Calculated properties

formula & system & method & remark & result \\
\hline
hydroxylated α-quartz SiO2(0001) surface with a geminal silanol density of 9.7 OH/nm² & etch step (*O)2SiF2 + HF(g) + H2O(g) → (*O)SiF3 + *OH + H2O(g) (HF breaking the Si-O back bond, with H2O as the proton's relay), periodic surface cell, 1.44 nm² in area & ωB97M-V//r2SCAN+rVV10 & not checked against measurements; a better way to the gas may need less & energy to desorb the gaseous product 0.56 eV \\
Cl-covered Si(001)-2×1 & reaction GeH4(g) + Cl* → GeH3* + HCl(g) (exchange with a surface group; the two bonds swap partners) at a surface Si atom, 2.36 nm² cell & ωB97M-V//r2SCAN+rVV10 & not checked against measurements; includes a rearrangement after desorption & desorption energy of the volatile product -0.08 eV \\